r2SCAN run on Ga₂NiYZn (#119) finished: absorptive part of the interband relative permittivity at 0.5 eV = 51, absorptive part of the interband relative permittivity at 0.75 eV = 29, absorptive part of the interband relative permittivity at 1 eV = 25, absorptive part of the interband relative permittivity at 1.25 eV = 18, absorptive part of the interband relative permittivity at 1.5 eV = 14, absorptive part of the interband relative permittivity at 2 eV = 8.8
r2SCAN run on CuLaMg (#12) finished: absorptive part of the interband relative permittivity at 0.5 eV = 81, absorptive part of the interband relative permittivity at 0.75 eV = 42, absorptive part of the interband relative permittivity at 1 eV = 31, absorptive part of the interband relative permittivity at 1.25 eV = 25, absorptive part of the interband relative permittivity at 1.5 eV = 22, absorptive part of the interband relative permittivity at 2 eV = 16
r2SCAN run on LaO₄Pd₃ (#223) finished: absorptive part of the interband relative permittivity at 3 eV = 6.9, absorptive part of the interband relative permittivity at 5 eV = 4.7
r2SCAN run on Fe₃IrTa₂ (#194) finished: absorptive part of the interband relative permittivity at 0.5 eV = 125, absorptive part of the interband relative permittivity at 0.75 eV = 89, absorptive part of the interband relative permittivity at 1 eV = 53, absorptive part of the interband relative permittivity at 1.25 eV = 43, absorptive part of the interband relative permittivity at 1.5 eV = 34, absorptive part of the interband relative permittivity at 2 eV = 29
r2SCAN run on AlMg₄Zn₂ (#166) finished: absorptive part of the interband relative permittivity at 0.5 eV = 84, absorptive part of the interband relative permittivity at 0.75 eV = 49, absorptive part of the interband relative permittivity at 1 eV = 45, absorptive part of the interband relative permittivity at 1.25 eV = 49, absorptive part of the interband relative permittivity at 1.5 eV = 47, absorptive part of the interband relative permittivity at 2 eV = 22
r2SCAN run on Ba₂CuNNi (#123) finished: absorptive part of the interband relative permittivity at 3 eV = 8.7, absorptive part of the interband relative permittivity at 5 eV = 3.1
r2SCAN+rVV10 run on Ba₃Bi₄Ca₂ (#12) finished: absorptive part of the interband relative permittivity at 0.5 eV = 2.5, absorptive part of the interband relative permittivity at 0.75 eV = 2.6, absorptive part of the interband relative permittivity at 1 eV = 1.6, absorptive part of the interband relative permittivity at 1.25 eV = 1.6, absorptive part of the interband relative permittivity at 1.5 eV = 1.8, absorptive part of the interband relative permittivity at 2 eV = 8.5
r2SCAN run on CuGeSe₄Zn₂ (#121) finished: absorptive part of the interband relative permittivity at 0.5 eV = 0.00, absorptive part of the interband relative permittivity at 0.75 eV = 0.03, absorptive part of the interband relative permittivity at 1 eV = 3.4, absorptive part of the interband relative permittivity at 1.25 eV = 4.4, absorptive part of the interband relative permittivity at 1.5 eV = 3.6, absorptive part of the interband relative permittivity at 2 eV = 4.6
r2SCAN run on MgCu2Zn2 (R-3m) finished: absorptive part of the interband relative permittivity at 0.5 eV = 21, absorptive part of the interband relative permittivity at 0.75 eV = 15, absorptive part of the interband relative permittivity at 1 eV = 9.6, absorptive part of the interband relative permittivity at 1.25 eV = 7.1, absorptive part of the interband relative permittivity at 1.5 eV = 6.8, absorptive part of the interband relative permittivity at 2 eV = 16
r2SCAN run on AgCa₂Cu₃Ga₄ (#115) finished: absorptive part of the interband relative permittivity at 0.5 eV = 61, absorptive part of the interband relative permittivity at 0.75 eV = 40, absorptive part of the interband relative permittivity at 1 eV = 26, absorptive part of the interband relative permittivity at 1.25 eV = 19, absorptive part of the interband relative permittivity at 1.5 eV = 19, absorptive part of the interband relative permittivity at 2 eV = 12
r2SCAN run on AlNNb₃ (#63) finished: absorptive part of the interband relative permittivity at 3 eV = 17, absorptive part of the interband relative permittivity at 5 eV = 9.4
r2SCAN run on NbSe4 (P4/mcc) finished: absorptive part of the interband relative permittivity at 0.5 eV = 13, absorptive part of the interband relative permittivity at 0.75 eV = 2.8, absorptive part of the interband relative permittivity at 1 eV = 1.3, absorptive part of the interband relative permittivity at 1.25 eV = 3.0, absorptive part of the interband relative permittivity at 1.5 eV = 11, absorptive part of the interband relative permittivity at 2 eV = 10
r2SCAN run on Cu3WSe4 (P-43m) finished: absorptive part of the interband relative permittivity at 3 eV = 7.6, absorptive part of the interband relative permittivity at 5 eV = 4.0
r2SCAN run on YTi2Pt9 (P4/mmm) finished: absorptive part of the interband relative permittivity at 0.5 eV = 21, absorptive part of the interband relative permittivity at 0.75 eV = 25, absorptive part of the interband relative permittivity at 1 eV = 36, absorptive part of the interband relative permittivity at 1.25 eV = 35, absorptive part of the interband relative permittivity at 1.5 eV = 32, absorptive part of the interband relative permittivity at 2 eV = 38
r2SCAN run on Al₄Pt₁₃Y₆ (#229) finished: absorptive part of the interband relative permittivity at 3 eV = 16, absorptive part of the interband relative permittivity at 5 eV = 6.1
r2SCAN run on SrZn₄ (#63) finished: absorptive part of the interband relative permittivity at 3 eV = 5.6, absorptive part of the interband relative permittivity at 5 eV = 4.0
r2SCAN run on HfN₂Ti (#123) finished: absorptive part of the interband relative permittivity at 3 eV = 1.4, absorptive part of the interband relative permittivity at 5 eV = 5.1
r2SCAN run on GaIn₂Mg₇ (#156) finished: absorptive part of the interband relative permittivity at 0.5 eV = 47, absorptive part of the interband relative permittivity at 0.75 eV = 18, absorptive part of the interband relative permittivity at 1 eV = 12, absorptive part of the interband relative permittivity at 1.25 eV = 11, absorptive part of the interband relative permittivity at 1.5 eV = 11, absorptive part of the interband relative permittivity at 2 eV = 66
r2SCAN run on NbZnZr₆ (#69) finished: absorptive part of the interband relative permittivity at 3 eV = 16, absorptive part of the interband relative permittivity at 5 eV = 8.0
r2SCAN run on Mg₁₁PtSr (#12) finished: absorptive part of the interband relative permittivity at 3 eV = 5.7, absorptive part of the interband relative permittivity at 5 eV = 1.8
r2SCAN run on TmAgSi (P-62m) finished: absorptive part of the interband relative permittivity at 0.5 eV = 23, absorptive part of the interband relative permittivity at 0.75 eV = 15, absorptive part of the interband relative permittivity at 1 eV = 18, absorptive part of the interband relative permittivity at 1.25 eV = 25, absorptive part of the interband relative permittivity at 1.5 eV = 23, absorptive part of the interband relative permittivity at 2 eV = 18
r2SCAN run on Cu₂HfPd₉ (#123) finished: absorptive part of the interband relative permittivity at 3 eV = 12, absorptive part of the interband relative permittivity at 5 eV = 7.4
r2SCAN run on Fe₅Ti (#65) finished: absorptive part of the interband relative permittivity at 3 eV = 18, absorptive part of the interband relative permittivity at 5 eV = 6.9
r2SCAN run on MgMoRu₂ (#123) finished: absorptive part of the interband relative permittivity at 0.5 eV = 45, absorptive part of the interband relative permittivity at 0.75 eV = 23, absorptive part of the interband relative permittivity at 1 eV = 28, absorptive part of the interband relative permittivity at 1.25 eV = 39, absorptive part of the interband relative permittivity at 1.5 eV = 33, absorptive part of the interband relative permittivity at 2 eV = 35
r2SCAN run on Ag₃Au₄Ca₂ (#69) finished: absorptive part of the interband relative permittivity at 0.5 eV = 74, absorptive part of the interband relative permittivity at 0.75 eV = 68, absorptive part of the interband relative permittivity at 1 eV = 40, absorptive part of the interband relative permittivity at 1.25 eV = 25, absorptive part of the interband relative permittivity at 1.5 eV = 19, absorptive part of the interband relative permittivity at 2 eV = 11
r2SCAN run on Mg₃Rh₃Zn (#65) finished: absorptive part of the interband relative permittivity at 3 eV = 9.8, absorptive part of the interband relative permittivity at 5 eV = 6.4
r2SCAN run on Hf₂Zn (#139) finished: absorptive part of the interband relative permittivity at 3 eV = 19, absorptive part of the interband relative permittivity at 5 eV = 8.8
r2SCAN run on B₄CaZr (#191) finished: absorptive part of the interband relative permittivity at 3 eV = 11, absorptive part of the interband relative permittivity at 5 eV = 9.9
r2SCAN+rVV10 run on Ba₃BiIn (#12) finished: absorptive part of the interband relative permittivity at 0.5 eV = 16, absorptive part of the interband relative permittivity at 0.75 eV = 14, absorptive part of the interband relative permittivity at 1 eV = 16, absorptive part of the interband relative permittivity at 1.25 eV = 15, absorptive part of the interband relative permittivity at 1.5 eV = 14, absorptive part of the interband relative permittivity at 2 eV = 11
r2SCAN run on Ag₄TiZr (#123) finished: absorptive part of the interband relative permittivity at 0.5 eV = 29, absorptive part of the interband relative permittivity at 0.75 eV = 27, absorptive part of the interband relative permittivity at 1 eV = 36, absorptive part of the interband relative permittivity at 1.25 eV = 35, absorptive part of the interband relative permittivity at 1.5 eV = 29, absorptive part of the interband relative permittivity at 2 eV = 19
r2SCAN run on NbW3Mo8 (Cmmm) finished: absorptive part of the interband relative permittivity at 3 eV = 23, absorptive part of the interband relative permittivity at 5 eV = 24
r2SCAN run on Pt₃Ta (#59) finished: absorptive part of the interband relative permittivity at 3 eV = 26, absorptive part of the interband relative permittivity at 5 eV = 12